Compound & Space group & Method & Other spins edge below the valence band top [eV] & Other spins edge above the conduction band bottom [eV] \\
\hline
K2Nd2PaSe6 & C2/m & r²SCAN+rVV10 & 1.77 & 0.08 \\
AgNb2F12 & P-1 & r²SCAN+rVV10 & 0.13 & 3.17 \\
C26H22MnN12 & P-1 & r²SCAN+rVV10 & 1.39 & 0.11 \\
Li4RhO4 & P-1 & r²SCAN & 0.28 & 1.97 \\
Rb2Ni3PdF12 & R-3m & r²SCAN+U & 0.23 & 0.02 \\
Fe2V3Sb(PO4)6 & P1 & r²SCAN+U & 0.08 & 0.12 \\
Rb2Cr2O(AsO4)2 & Pnma & r²SCAN+U & 0.12 & 0.04 \\
Rb3Ac2PuTe6 & C2/m & r²SCAN+rVV10 & 0.43 & 0.90 \\
Y7FeBr12 & P-1 & r²SCAN+rVV10 & 0.16 & 0.03 \\
Na3La2PuS6 & C2/m & r²SCAN+rVV10 & 1.55 & 0.53 \\
CoMn2O6 & P-31m & r²SCAN+U+rVV10 & 0.13 & 0.15 \\
C16H22N4NiO10S2 & P-1 & r²SCAN+rVV10 & 0.11 & 0.00 \\